According to r²SCAN, C8KNb12Se8(0001) surface (space group P-3m1) has an electron work function of 2.30 eV.
At the PBEsol level, CsGe5Y4(0 1 0) surface (space group Cmcm) shows an electron work function of 1.51 eV.
At the PBEsol level, FeB-type PtY(2 1 0) surface (space group Pnma) shows an electron work function of 3.47 eV.
According to r²SCAN, the (001) surface of RbNaAl2Si2 (space group Pmma) has an electron work function of 1.40 eV.
According to r²SCAN, the (100) surface of ZrWCo4 (space group F-43m) has an electron work function of 4.43 eV.
At the PBEsol level, the (01-18) surface of Zr5CN4 (space group R-3m) shows an electron work function of 3.63 eV.
According to r²SCAN, B4OsV(0 1 1) surface (space group Pmma) has an electron work function of 4.38 eV.
According to r²SCAN, the (001) surface of SrY2Ge2Te (space group Pmmn) has an electron work function of 3.29 eV.
At the r²SCAN level, GeTiTm(0 0 1) surface (space group P4/nmm) shows an electron work function of 2.80 eV.
According to r²SCAN, the (001) surface of Cr3Nb9S16 (space group C2/m) has an electron work function of 3.55 eV.
According to r²SCAN, LaNiSi2(1 5 0) surface (space group Cmcm) (no spin) has an electron work function of 3.71 eV.
At the r²SCAN level, AlCuPt4(0 1 0) surface (space group Cmmm) shows an electron work function of 5.48 eV.
According to r²SCAN, Ba3Cu4Si2(2 0 1) surface (space group Cmmm) has an electron work function of 2.75 eV.
According to r²SCAN, Mo2TaW2(10-11) surface (space group R-3m) has an electron work function of 3.67 eV.
At the r²SCAN level, Al3Ni2Pt(0 4 1) surface (space group Cmmm) (no spin) shows an electron work function of 4.69 eV.
According to r²SCAN, the (100) surface of Pd5B2 (space group C2/c) has an electron work function of 4.53 eV.
At the r²SCAN level, MgPd2Zn(1 0 0) surface (space group I4/mmm) shows an electron work function of 4.11 eV.
According to r²SCAN, LuMg2Rh2(0 0 1) surface (space group I4/mmm) has an electron work function of 3.07 eV.
According to r²SCAN, Ge3Ru4(1 0 0) surface (space group I-43d) has an electron work function of 4.81 eV.
According to r²SCAN, the (101) surface of TbNiIrAs2 (space group P4/nmm) (no spin) has an electron work function of 3.60 eV.
According to r²SCAN, CaPd5(11-21) surface (space group P6/mmm) has an electron work function of 4.47 eV.
At the r²SCAN level, C4Sc4Ta(0 0 1) surface (space group C2/m) shows an electron work function of 2.80 eV.
According to r²SCAN, Ga3Pt2(10-10) surface (space group P-3m1) has an electron work function of 4.54 eV.
At the r²SCAN level, S6Ta3Zn(0001) surface (space group P6322) shows an electron work function of 4.56 eV.